Computed values

r2SCAN+rVV10 run on coincidence interface of tetragonal MoSi2(110) with Ta-terminated WC-type TaN(0001), 4:9 surface unit cells, twist angle 0.1°, in-plane strain in TaN of 2.8% and 2.5% (remark: not checked against measurements; an idealized interface) finished: work of cleaving inside the MoSi2, leaving its interfacial layer attached = 4.34 J/m²
DFT-r2SCAN run on coincidence interface of tetragonal MoSi2(110) with Ti-terminated TiN(111), 4:9 surface unit cells, twist angle 0.1°, in-plane strain in TiN of 0.9% and 0.6% (remark: not checked against measurements; an idealized interface) finished: work of cleaving inside the MoSi2, leaving its interfacial layer attached = 3.93 J/m²